First-principles data

We ran r2SCAN+SOC on MoIrPt8 (P4/m) (remark: doubtful: it includes the strain energy of another functional's geometry) and found that its E<sub>f</sub> is -0.13 eV/atom. We ran MS-B86bl on SnZr<sub>3</sub>CGe<sub>3</sub> (P3m1) and found that its E<sub>f</sub> is 0.22 eV/atom. We ran r2SCAN+SOC on the potassium tin hydride K<sub>2</sub>SnH<sub>6</sub> (Fm-3m) and found that its E<sub>f</sub> is -0.05 eV/atom. When Ta3NbRh4 (I4/mmm) is calculated with DFT-r2SCAN, the E<sub>f</sub> is -0.49 eV/atom. We ran DFT-r2SCAN on Y<sub>2</sub>IrNi<sub>3</sub> intermetallic (R-3m) and found that its E<sub>f</sub> is -0.54 eV/atom. When Cd<sub>4</sub>Mg<sub>3</sub>Se<sub>2</sub>Te<sub>5</sub> (R3m) is calculated with DFT-HSE06, the E<sub>f</sub> is -0.85 eV/atom. We ran PET-OMat-S (machine-learned potential) on Co2NiZnN (P4/mmm) and found that its E<sub>f</sub> is -0.14 eV/atom. We ran PET-OMat-S (machine-learned potential) on the tantalum vanadium tungsten carbide Ta<sub>3</sub>VW<sub>2</sub>C<sub>3</sub> (P3m1) and found that its E<sub>f</sub> is -0.40 eV/atom.